We ran r²SCAN on HSE06 geometries on the zinc–zinc complex (Zn$_\text{Ga}$–Zn$_\text{Ga}$) in β-Ga$_{2}$O$_{3}$ (charge -1, spin 1/2, on the Ga site with 4 O at a mean 1.84 Å and the Ga site with 4 O at a mean 1.84 Å, about Cs symmetry, nucleus: Ga with 6 O at 1.93 to 2.08 Å, 1.97 Å from the atom with the most spin) and found that its e²qQ/h for ⁶⁹Ga is 11.5 MHz and its atomic spin population (Voronoi partitioning) is -0.006 electrons. When V_As close to the interface of Al$_{2}$O$_{3}$ and As-terminated GaAs(001) (interface 1 (Al$_{2}$O$_{3}$ on the upper As-terminated (001) face of GaAs), 0.7 Å into GaAs, bonded to 2 Al + 2 Ga) is calculated with HSE06 (remark: one site in one model; the carrier is trapped on other atoms nearby), the net magnetic moment (spin only) in charge state -2 is 1 Bohr magnetons, the shortest distance between Al atoms on opposite sides of the vacancy, charge state -2 is 2.49 Å and the largest Hirshfeld-projected spin on any one atom, an As atom, charge state -2 is 0.62 Bohr magnetons. When a cobalt-on-tantalum substitution (Co$_\text{Ta}$) in anosovite-type N$_{5}$Ta$_{3}$ (4c site, 6-fold coordinated by nitrogen, average site–N distance 2.08 Å) is calculated with DD-RSH-CAM (remark: this method missed its lab check on levels), the zero-phonon line energy E$_{ZPL}$ for capture of an electron by the defect with charge +3 is 1.36 eV, the reorganisation energy λ for electron capture by a centre of charge +3 is 0.98 eV, the ⟨ħω⟩ (e⁻ capture, initial q = +3) is 155 meV and the classical nonradiative multiphonon (NMP) barrier for electron capture in charge state +3 is 0.04 eV. We ran harmonic transition-state theory on rev-vdW-DF2 on the reaction Ru(CH2CHCHCH2)(PhEt)* → Ru(cyclo[C(CH2CH2)CHCHCHCHCH])(CH2CHCHCH2)* + H* on Ru(10-15) precovered with 1.2 PhEt per nm² (1.69 nm² cell, PhEt: ethylbenzene) (remark: this method missed its lab check on clean surfaces' barriers; an adsorbate's ring lies on the surface, and has nearly left its metal; the barrier may be too high, as the path starts above the reactants' lowest state; may be too fast, as any rise to the separated fragments isn't counted) and found that its log10 of the forward rate coefficient in s⁻¹ at 200 °C is 2.7, its log10 of the forward rate coefficient in s⁻¹ at 300 °C is 4.2 and its log10 of the forward rate coefficient in s⁻¹ at 400 °C is 5.4. We ran r²SCAN+rVV10//rev-vdW-DF2 on the reaction CNH2* → CNH* + H* on Al/Cu-terminated η2-CuAl(001) (axes b < c < a) (remark: the same calculation in rev-vdW-DF2 missed its lab check) and found that its activation energy from the adsorbed reactant is 1.36 eV. We ran harmonic transition-state theory on rev-vdW-DF2 on the dissociation of adsorbed RhO(hfac) into adsorbed Rh(hfac) and adsorbed O on Rh(100) (hfac: hexafluoroacetylacetonate) (remark: this method missed its lab check on barriers; a bond is so stretched that an adsorbate may be little more than its pieces) and found that its log₁₀(k_−1/s⁻¹), reverse step, per site with θ = 1 for each reacting adsorbate, T = 300 °C is 9.4. When ZrSSe stacked AbC AcB on a PtSe$_{2}$ layer, its S side down and Se side up (S-Zr-Se) (site order bottom to top, uppercase = anion, coherently strained layers) is calculated with HSE06 on r²SCAN+rVV10 geometries (remark: not checked against measurements), the calculated E$_{g}$ is 1.02 eV. We ran HSE06-D3(BJ) on the band of the symmetric Si-C stretch of CH3 bonded to Si (mixed with the symmetric Si-O stretch of O bonded to two Si; one mode per cell) at the reacting site after the step O-H* + SiMe3(NMe2) → O-SiMe3* + HNMe2 on α-quartz SiO$_{2}$(10-10) covered with vicinal silanols at a density of 7.6 nm⁻² (A$_{cell}$ = 1.3 nm²) (remark: such values missed their lab check in r2SCAN+rVV10; the product may have lower forms; less sure, as it couples to atoms that were held) and found that its harmonic frequency is 602 1/cm. We ran HSE06 on r²SCAN geometries on an O atom (bonded to 2 Ga and 1 Zn; 3.16 Å from the defect) at an O vacancy (charge +2; the missing O was bonded to 2 Ga and 1 Zn; nearest metals Zn at 2.5 Å, Ga at 2.9 Å, Ga at 2.9 Å, Zn at 2.9 Å and Ga at 3.1 Å) in amorphous Ga-Zn oxide (Ga:Zn = 1:1) (remark: such values missed their lab check; a learned potential made the glass; includes a lasting rearrangement of the glass) and found that its ¹⁷O QCC (C_Q) is 5.59 MHz. When V_As close to the interface of Al$_{2}$O$_{3}$ and As-terminated In$_{0.5}$Ga$_{0.5}$As(001) (6.8 Å into the In0.5Ga0.5As from interface 1, the upper As-terminated (001) face of In0.5Ga0.5As against Al2O3, at a site bonded to 2 Ga + 2 In, Fermi level at the VBM of In0.5Ga0.5As, against grey As) is calculated with HSE06 (remark: one site in one model; includes a wider rearrangement of the stack; not checked against measurements), the formation energy (q = -2) is 4.64 eV. We ran r²SCAN molecular dynamics on the recoil ejection of HfCl from the surface of amorphous HfO2 with 6.7 OH per nm², then modified (OH replaced by Cl: 0.8 per nm²) (kick along the outward normal to the group HfCl as a whole, which has 6 Hf-O bonds to the surface and whose Hf lies 2.19 Å below the highest atom, 1.19 nm² cell at 0 K, one trajectory after a recoil of 14.72 eV) (remark: may be off, as the trajectory didn't conserve energy well; a learned potential made the glass) and found that its ΔE$_{pot}$ at 148.58 fs is 8.31 eV, its ΔE$_{pot}$ at 185.18 fs is 9.46 eV, its ΔE$_{pot}$ at 217.18 fs is 9.61 eV, its ΔE$_{pot}$ at 251.39 fs is 9.81 eV and its ΔE$_{pot}$ at 287.3 fs is 10.40 eV. We ran ωB97X-D3(BJ) on the pre-reaction complex of the gas-phase oxidative addition Pt(CH$_{3}$)$_{2}$(CO) + HI → PtH(CH$_{3}$)$_{2}$I(CO) (total electron spin 0) and found that its I-H internuclear distance for the bond broken in going from reactants to products is 1.61 Å, its I-H Mayer bond order (bond broken by the reaction) is 0.96, its Pt–I separation for the bond created by the reaction is 2.67 Å, its Pt-I MBO (bond formed on reaction) is 0.39, its Pt–H separation for the bond created by the reaction is 3.30 Å and its Pt-H MBO (bond formed on reaction) is 0.00.